First-principles data

[r²SCAN] α-Al2O3 (R-3c, #167), Te substituting for O (Te_O), charge 0: ⟨q_Bader⟩ over 2 Al atoms at 2.3 Å from the defect centre = 2.44 e, ⟨q_Bader⟩ over 2 Al atoms at 2.4 Å from the defect centre = 2.46 e, ⟨q_Bader⟩ over 4 O atoms at 2.8 Å from the defect centre = -1.67 e, ⟨q_Bader⟩ over 6 O atoms at 2.9 Å from the defect centre = -1.68 e, Bader charge on a single O atom at 3.0 Å from the defect centre = -1.68 e, ⟨q_Bader⟩ over 2 O atoms at 3.9 Å from the defect centre = -1.68 e
[r2SCAN on r2SCAN+rVV10 geometries] clean (10-10)-oriented AlN surface, surface Al atom (bonded to 3 N, and to N of the adsorbate; 0.1 Å above the adsorbate-free surface's top heavy atom) beside the adsorbed product of the step SiMe3(NMe2) → SiMe3* + NMe2*, coverage 1.08 per nm² (remark: the product may have lower forms): Bader charge on Al in the ground state = 2.41 e, q_Bader(Al) with the core hole (hole charge included) = 2.71 e
[r2SCAN on r2SCAN+rVV10 geometries] clean (110)-oriented NiAl surface, surface Al atom (bonded to 6 Ni and 3 Al, and to N of the adsorbate; 0.1 Å above the adsorbate-free surface's top heavy atom) beside intact adsorbed benzotriazole, coverage 1.08 per nm²: Bader charge on Al in the ground state = 1.76 e, q_Bader(Al) with the core hole (hole charge included) = 0.36 e